DFT results

Calculations on WBaTeO5F2 [P21/c, No. 14] with DFT (r2SCAN) yield a bulk modulus of 44 GPa.
Calculations on CuTi2 [I4/mmm, No. 139] with r²SCAN+rVV10 yield a bulk modulus of 137 GPa.
Calculations on ZrHf2P [P42/n, No. 86] with DFT (r2SCAN) yield a bulk modulus of 141 GPa.
Calculations on InMgCuTe3 [Cm, No. 8] with DFT (r2SCAN) yield a bulk modulus of 44 GPa.
With r²SCAN+rVV10, we obtain for Ho2SiI2 [R-3m] a bulk modulus of 29 GPa.
With r²SCAN+rVV10, we obtain for Bi3SbSe6 [P21/m, No. 11] a bulk modulus of 31 GPa.
With r²SCAN+U, we obtain for Al4Mn13Bi2Ge2O28 [C2/m, No. 12] a bulk modulus of 138 GPa.
Calculations on In7PdSe20 [P1, No. 1] with r²SCAN+rVV10 yield a bulk modulus of 17 GPa.